Computed values

r²SCAN gives In5PtIr4 [P4/mmm] a mean Bader effective charge Q_B of Ir of -0.91 e, a mean Bader effective charge Q_B of Pt of -0.83 e and a mean Bader effective charge Q_B of In of 0.90 e.
r²SCAN gives TaCaNa5P4 [Cc] an occupation n_5d per Ta atom of 3.9, an occupation n_3p per P atom of 4.4 and a phosphorus 3p band centre (filled states only, valence band top at zero) of -1.42 eV.
r²SCAN predicts that Hg3Se2F2 [I2_13] has an E above hull of 0.0 meV per atom, a cohesion energy of 2.07 eV atom⁻¹, a ρ of 8.79 g/cc and a SOC-corrected formation energy of -0.895 eV atom⁻¹.
r²SCAN gives Au3SiBi [Pmn2_1] an occupation n_6p per Bi atom of 3.0 and a barycentre of the filled part of the Bi 6p band referenced to the Fermi energy of -3.42 eV.
r²SCAN gives Ga2MnSe2S2 [P1] an elastic constant C44 of 34.6 GPa, an elastic constant C55 of 34.0 GPa, an elastic constant C66 of 28.3 GPa, an elastic constant C14 of -0.6 GPa, an elastic constant C15 of -0.9 GPa and an elastic constant C16 of -2.0 GPa.
r²SCAN gives Ga3Pd4MgY2 [P-4m2] a spectral position of the reflectivity minimum of 450 nm and a reflectance at the dip minimum of 36 %.
r²SCAN gives hexagonal ε-NbN a density of states at the Fermi level of 0.13 per eV per atom.
r²SCAN predicts that Sr2Pd4AlSn3 [P-4m2] has an imaginary part of the interband dielectric function at 0.5 eV of 79, an imaginary part of the interband dielectric function at 0.75 eV of 45, an imaginary part of the interband dielectric function at 1 eV of 26, an imaginary part of the interband dielectric function at 1.25 eV of 20, an imaginary part of the interband dielectric function at 1.5 eV of 15 and an imaginary part of the interband dielectric function at 2 eV of 11.